Calculated properties

Formula	Case	Functional	Remark	Binding energy Eb of the aluminum 2p3/2 level with respect to the vacuum level of the surface without adsorbates (calibrated to one measured line) [eV]
a-Al2O3 (7.2 F/nm²)	surface Al atom (bonded to F and 4 O, and to Br of the adsorbate; 1.8 Å below the adsorbate-free surface's top heavy atom) beside intact adsorbed HBr, areal coverage of 0.90 per square nanometer	r2SCAN ΔSCF on r2SCAN+rVV10 geometries	its lab check passed, but had no case like this; one small patch, and a learned potential made the glass; the surface is metastable, as it has a lower form; its calibration, in a metal, may not carry over; a bond of the surface opens	81.84